{"formula": "β-Y2Si2O7", "sg": "C2/m, no. 12", "case": "Pt on the Si site (PtSi), 1 in 6", "xc": "B1WC", "calculated max. energy gap near EF [eV]": 2.518, "calculated electronic gap between occupied and empty levels [eV]": 2.518}